Calculated properties

Task: estimate the ωB97M-V/SMD//B3LYP-D4 with no outer waters result for the aqueous conversion of [Ce(C2H6O7P2)(OH)(H2O)5]⁺ (dodecahedral, singlet, ligand bound by 2 phosphoryl O, protonated at alcohol O and phosphoryl O ×2) to [Ce(C2H6O7P2)(OH)(H2O)4]⁺ (capped trigonal prismatic, singlet, ligand bound by 2 phosphoryl O, protonated at alcohol O and phosphoryl O ×2) (balanced by liquid water; ligand, in any protonation state: 1-hydroxyethane-1,1-diphosphonate) (remark: not checked against measurements).
Answer: change in standard Gibbs free energy at 25 °C 8.7 kJ/mol

Q: What does r2SCAN+rVV10 on rev-vdW-DF2 geometries give for an ordered monolayer of C6H6O (R-OH → RO* + ½ H2, R = phenyl) on pristine (111) facet of Ag (molecular coverage 3.47 nm⁻², 1 per periodic cell) (remark: not checked against measurements)?
A: The ΔE_rxn per molecule (vs uncoated surface + gas, negative if favourable) is -0.36 eV and the bare-surface work function Φ0 is 4.56 eV.